Calculations on a complex of Mg substituting for Zr and F substituting for O in m-ZrO$_2$ (charge -1, on the O site with 3 Zr at 2.05 to 2.16 Å, atom: O with 2 Zr at 1.98 to 2.10 Å and 1 Mg at 2.02 Å, 2.0 Å from the defect) with r2SCAN ΔSCF (remark: such values missed their lab check) yield an O 1s binding energy shift with respect to the corresponding site in the pristine bulk of -0.59 eV, an O 1s XPS chemical shift vs. the mean of all oxygen sites in the defect-free crystal of -0.81 eV, an initial-state component of the oxygen 1s XPS chemical shift, referenced to the same crystallographic site in the defect-free host of -0.68 eV and a final-state contribution to the O 1s core-level shift relative to the same site in the perfect crystal of 0.09 eV. Calculations on the band of the O-H stretch of weakly hydrogen-bonded OH bonded to Si (the higher in wavenumber of 2 such; one mode per cell) at the reacting site before the step O-HfBr3* + H → O-HfBr2* + HBr (earlier: HfBr4 binds at O-H and loses Br as HBr) on α-cristobalite SiO2(101) with 4.9 single silanols per nm² (1.6 nm² cell) with rev-vdW-DF2 yield a mean bond distance of the stretching bonds of 0.975 Å. With r2SCAN with semicore states, we obtain for an O atom (bonded to 4 Zn at 1.95 to 2.06 Å) in amorphous oxide of In and Zn in the atomic ratio 1:2 (pristine, quenched model 5) (remark: such values missed their lab check; a learned potential made the glass) a ¹⁷O C_Q of -2.10 MHz. With DFT-r2SCAN, we obtain for a Ga atom (neighbours O at 1.85, 1.86, 1.93 and 1.94 Å; H at 1.87 Å; nearest metal Zn at 2.86 Å; 1.87 Å from the defect) at interstitial H (charge -1; as H on metal; nearest metals Ga at 1.9 Å, In at 1.9 Å, Ga at 3.0 Å, Ga at 3.2 Å and Ga at 3.3 Å) in amorphous In-Ga-Zn oxide (In:Ga:Zn = 2:3:1) (remark: not checked against measurements; a learned potential made the glass; usually not the lowest form at this charge; without the cell's charged background, about 0.2 eV higher per unit of positive charge; with the core hole its sign may differ) a Ga 1s binding energy shift in the initial-state approximation, relative to the Ga mean in the pristine film of 0.06 eV and an initial-state Ga 1s core-level binding energy shift relative to the same atom in the defect-free structure of -0.30 eV. Calculations on the reaction Al(CH3CH(CH2)CH3)2Cl* → Al(CH3CH(CH2)CH3)Cl* + CH3CH(CH2)CH3* on Al/Cu-terminated η2-CuAl(001) (axes b < c < a) with RPBE//rev-vdW-DF2 (remark: this method puts whole depositions too far uphill) yield a reaction energy for separately adsorbed reactants and products of -0.48 eV. With DFT-r2SCAN, we obtain for an O atom (bonded to 1 In and 2 Ga; 2.63 Å from the defect) at interstitial H (charge -1; as H on metal; nearest metals In at 1.8 Å, In at 2.0 Å, Ga at 2.8 Å, Ga at 2.8 Å and In at 3.2 Å) in amorphous oxide of In and Ga in the atomic ratio 1:5 (remark: such values missed their lab check; a learned potential made the glass; usually not the lowest form at this charge; includes a lasting rearrangement of the glass) a ¹⁷O C_Q of 5.65 MHz and a quadrupolar asymmetry parameter η$_Q$ of 0.52. With PBE0-D3(BJ) on r2SCAN+rVV10 geometries, we obtain for one N2 molecule in amorphous SnO$_2$ network (site of lowest insertion energy in one supercell, nearest atom of the unperturbed glass 1.88 Å from its center, tightest contact N–O 2.39 Å) (remark: not checked against measurements; a learned potential made the glass; for the intact gas, which may also react with the glass) a solution energy (relative to the free gas, negative if bound) of 2.27 eV. With DD-r2SCAN, we obtain for a complex of interstitial Li and Zn substituting for Ga in monoclinic Ga$_2$O$_3$ (global-minimum configuration found for each charge state) (remark: not checked against measurements) a charge-state +2 relaxation volume, Fermi level pinned to the valence band edge of 12.4 Å3 and a defect relaxation volume in charge state +2 at E$_F$ = E$_{CBM}$ of 26.8 Å3. With rev-vdW-DF2, we obtain for the surface reaction HCHO_ads → HCO_ads + H_ads on Ir(111) with 2.9 × 10¹⁴ cm⁻² of preadsorbed PF$_3$ (periodic surface cell of 1.03 square nanometres) (remark: this method missed its lab check on clean surfaces' barriers; the saddle is mainly another motion than the bond's breaking) an E$_{TS}$ − E$_{IS}$, with the adsorbed reactant as initial state of 0.14 eV and an activation energy of the reverse reaction from the separately adsorbed products of 0.72 eV. Calculations on Ti2 cluster adsorbed on the clean ($\bar{1}$11) surface of monoclinic HfO$_2$ (lowest-energy structure found, unreacted with the surface) with r2SCAN+rVV10 (remark: this method missed its lab check; rests on an intact structure that is metastable against reacting with the surface) yield an E$_b$/n relative to isolated adatoms (positive = attractive) of 0.42 eV, a dissociation energy for loss of one atom as an isolated adatom of 0.83 eV, an energy per atom relative to the bulk metal of 1.67 eV and an energy released per atom on forming the adsorbed cluster from free gas-phase atoms (positive if exothermic) of 3.20 eV. With LAK on r2SCAN geometries, we obtain for an O atom (neighbours Ga at 2.01 Å (which has 5 O), In at 2.15 Å (7 O), In at 2.16 Å (5 O), In at 2.49 Å (4 O); 4.29 Å from the defect) at an O vacancy holding one H (charge 0; as H on metal; the missing O was bonded to 1 In, 1 Ga and 1 Zn; nearest metals Ga at 1.7 Å, Zn at 2.2 Å, In at 2.3 Å, Ga at 2.8 Å and Ga at 3.3 Å) in reduced-density amorphous InGaZnO$_4$ (ρ = 5.53 g cm⁻³) (remark: a learned potential made the glass; it may ionize in a larger cell; this form is never the stable one in HSE06) a local s spin magnetization inside the PAW sphere of 0.009 electrons and a p component of the local spin magnetization in the PAW sphere of 0.039 electrons. Calculations on H_O in a-InTiO (In:Ti = 5:1) with DFT-HSE06 (remark: a learned potential made the glass; not checked against measurements; the RPA puts such levels lower in energy; single trapped electrons weren't searched, and may be lower in hybrids; some of its traps are shallow in r2SCAN, and may ionise in a larger cell; leaves out sites that trap nothing; at some sites another trap is over 1 eV lower) yield a transition energy E(+1/-1), standard deviation over sites of 0.26 eV and a site-to-site variation (standard deviation) of the +1/-1 level, after any energetically favorable hop at each charge of 0.27 eV.